First-principles data

formula	case	functional	remark	total EI cross section (70 eV) [Å²]	total EI cross section (100 eV) [Å²]	total EI cross section (200 eV) [Å²]	total EI cross section (500 eV) [Å²]	total EI cross section (1000 eV) [Å²]
gaseous As(OH)(OiPr)2	name: hydroxydiisopropoxyarsine	binary-encounter-Bethe (BEB) theory on Hartree-Fock orbitals with an ωB97M-V threshold	not checked against measurements	22.5	22.5	18.4	11.0	6.73
gaseous MoCl3Br2	name: dibromotrichloromolybdenum	binary-encounter-Bethe (BEB) theory on G0W0 levels//ωB97X-D3(BJ)	not checked against measurements	23.8	22.5	17.2	9.79	5.86
gaseous Si(NMe2)3(OH)	name: tris(dimethylamino)(hydroxy)silane	binary-encounter-Bethe (BEB) theory on G0W0 levels//ωB97X-D3(BJ)	not checked against measurements	31.0	30.2	24.0	14.1	8.54
gaseous ZrCp(NH2)3	name: triamido(cyclopentadienyl)zirconium	binary-encounter-Bethe (BEB) theory on G0W0 levels//ωB97X-D3(BJ)	not checked against measurements	26.4	25.6	20.2	11.8	7.14